DFT results

Crystal & Space group & Functional & Formation energy [eV/atom] \\
\hline
ordered MgS₀.₆Se₀.₄ & Immm, orthorhombic & PET-OMat-S (machine-learned potential) & -1.34 \\